Calculated properties

Zr₃Ni₄Ge₄ (space group Immm) | r2SCAN | electronic density of states near the Fermi level (within about 0.4 eV) 0.406 states/eV per atom